Computed values

Ti(CH3)(NH3)Cp2 adsorbed on N/Ti-terminated TiN(100) by rev-vdW-DF2 => largest Ti-C bond length inside the adsorbate 2.44 angstrom, longest C-C bond length in the adsorbate 1.43 angstrom, Ti-N bond length of the adsorbed species 2.27 angstrom
TiCpCl3 adsorbed on Si-terminated C54-TiSi2(111) by rev-vdW-DF2 => largest Ti-C bond length inside the adsorbate 2.37 angstrom, C–C bond length in the adsorbate 1.42 angstrom, largest Ti-Cl bond length inside the adsorbate 2.29 angstrom